Computed values

Crystal, Space group, Method, Shear modulus [GPa], Young's modulus [GPa]
Hf5Sn2B8, P-6m2, r2SCAN, 148, 349
trigonal Ru3B, P-3m1, r2SCAN, 171, 435
monoclinic MnMg5O6, C2/m, r²SCAN+U, 119, 288
haydeeite (Cu3MgO6H6Cl2), -, r²SCAN+U+rVV10, 29, 74
tetragonal IrRuFeGe, P4/nmm, r2SCAN, 73, 198
orthorhombic Ir5Co4, Immm, r2SCAN, 137, 354
orthorhombic Hf2Ca3O7, Cmc2_1, r2SCAN, 79, 201
ZnMnMo4O8, F-43m, r²SCAN+U, 37, 103
triclinic V6Fe4Cu3O24, P-1, r²SCAN+U, 44, 115
cubic IrRu6WTi4Sc4, Fm-3m, PBEsol, 76, 202
KSbO3-type Ir3La3O11, -, r2SCAN, 57, 153
Li2Mg(CO3)2·2H2O, P21/c, r²SCAN+rVV10, 23, 58